[HSE06-D3(BJ)//r²SCAN+rVV10 with a CCSD(T) cluster correction] OH-terminated SiO2(101) (α-cristobalite, single silanols, 4.9 OH nm⁻²), etch step (*O)3Ge(OH) + HCl(g) → (*O)3GeCl + H2O(g) (HCl replacing OH; Ge in place of the reacting Si atom), in-plane cell area of 1.63 nm² (remark: r2SCAN+rVV10 missed its lab check on barriers): E_a (from the adsorbed state) = 0.73 eV, transition-state energy relative to the separated reactants = 0.40 eV, reverse barrier from the adsorbed products = 0.85 eV
[rev-vdW-DF2//r²SCAN+rVV10] 2×1 reconstruction of the clean Si(001) surface, reaction H2S(g) → SH* + H* (dissociative adsorption) at the two atoms of one dimer (bare Si and bare Si), surface supercell of 2.36 nm² (remark: r2SCAN+rVV10 missed its lab check on barriers): E_a from the adsorbed state = 0.20 eV, transition-state energy relative to the separated reactants = -0.72 eV, E_a,rev = 1.69 eV
[HSE06-D3(BJ)//r²SCAN+rVV10] H-terminated AlN(0001), reaction SiH4(g) + H* → SiH3* + H2(g) (exchange with a surface group; the molecule's H atom bonds to the surface group's H atom, and the rest of the molecule stays on the surface) at a surface Al atom, H on 3 of every 4 surface atoms, 1.00 nm² slab cell (remark: not checked against measurements): E_a from the adsorbed state = 1.08 eV, transition-state energy relative to the separated reactants = 0.08 eV, reverse barrier from the adsorbed products = 1.08 eV
[optB88-vdW//r²SCAN+rVV10] a-Si3N4 slab terminated by NH2 (4.3 nm⁻²) and NH (4.3 nm⁻²), reaction PhSH → SPh* + H* (by S-H scission, opening one of the surface's Si-N bonds; PhSH = benzenethiol), supercell area of 1.16 nm² (remark: r2SCAN+rVV10 missed its lab check on barriers; a lower path may exist; its edge-sharing tetrahedra may be unusually reactive; one patch of a glass that a learned potential made; the slab has a lower form): activation barrier relative to the adsorbed state = 0.70 eV, transition-state energy relative to the separated reactants = -0.20 eV
[rev-vdW-DF2//r²SCAN+rVV10] pristine Si0.5Ge0.5(100) with tilted dimers in a p(2×2) arrangement, reaction PH2(tBu) → PH(tBu)* + H* (PH2(tBu) = (tert-butyl)phosphine), supercell area of 1.22 nm² (remark: r2SCAN+rVV10 missed its lab check on barriers; a lower path may exist; one random arrangement of the alloy): activation barrier relative to the adsorbed state = 0.87 eV, transition-state energy relative to the separated reactants = -0.65 eV